Computed values

- Ag2CdGeCl6 (R3): r2SCAN+rVV10 distance to the next valence band 0.23 eV
- Al<sub>2</sub>SnBr<sub>8</sub> (C2/m): r2SCAN+rVV10 distance to the next valence band 0.54 eV
- Zn(OH)F (Pnma): DFT-r2SCAN distance to the next valence band 0.00 eV
- TlNbCl<sub>6</sub> (C2/c): r2SCAN+rVV10 distance to the next valence band 0.00 eV
- Cs<sub>2</sub>KAlH<sub>6</sub> (Fm-3m): DFT-r2SCAN distance to the next valence band 0.00 eV
- MgCdS<sub>2</sub> (P3m1): DFT-r2SCAN distance to the next valence band 0.00 eV
- Tl<sub>3</sub>AgCr<sub>4</sub>O<sub>14</sub> (C2/c): DFT-r2SCAN distance to the next valence band 0.00 eV
- TeSe2 (P2): r2SCAN+rVV10 distance to the next valence band 0.03 eV
- Bi<sub>2</sub>CuPaS<sub>6</sub> (R3): r2SCAN+rVV10 distance to the next valence band 0.00 eV
- C<sub>9</sub>H<sub>7</sub>N<sub>7</sub> (Pc): r2SCAN+rVV10 distance to the next valence band 0.00 eV
- Ag4SiSe4 (Cm): DFT-r2SCAN distance to the next valence band 0.26 eV
- Ba<sub>6</sub>Er<sub>2</sub>Ga<sub>4</sub>O<sub>15</sub> (P2/c): DFT-r2SCAN distance to the next valence band 0.00 eV
- CsRbInBr3 (Cmmm): r2SCAN+rVV10 distance to the next valence band 1.75 eV
- CaZrGe<sub>2</sub>O<sub>7</sub> (C2): DFT-r2SCAN distance to the next valence band 0.12 eV
- Rb<sub>2</sub>TlTaSe<sub>4</sub> (I-42m): r2SCAN+rVV10 distance to the next valence band 0.12 eV
- SrPrCuTe<sub>3</sub> (Cmcm): r2SCAN+rVV10 distance to the next valence band 0.00 eV